Simulation summary

PBEsol run on NbPd4 (I4/m), (100) surface, 12.5 Å film finished: N(E) within ~0.2 eV of EF = 0.663 states/eV per atom
r2SCAN run on RbLiCuAs (P21/m) finished: average volume per atom = 25.7 Å³/atom
optB88-vdW run on Ba4Sb3 (I-43d) finished: N(E) within ~0.4 eV of EF = 0.988 states/eV per atom
r2SCAN run on WCr4(1 1 0) surface (I4/m), 9.2-Å-thick slab finished: mean distance to the closest neighbouring atom = 2.372 Å, vertical distance between the film's topmost and bottommost nuclei = 7.986 Å